{"formula": "cubic CeO2", "case": "copper atom occupying a cerium lattice site", "xc": "DFT-HSE06", "remark": "this charge state isn't settled", "closest copper–oxygen distance, charge state +5 [Å]": 1.84, "Cu off-site displacement, q = +5 [Å]": 1.16, "closest copper–oxygen distance, charge state +4 [Å]": 1.98, "Cu off-site displacement, q = +4 [Å]": 1.06, "closest copper–oxygen distance, charge state +2 [Å]": 1.82, "Cu off-site displacement, q = +2 [Å]": 1.16}